Simulation summary

[DFT-r2SCAN] Sr2Rh3PtGa4 (P-4m2, no. 115): average volume per atom = 19.1 A^3/atom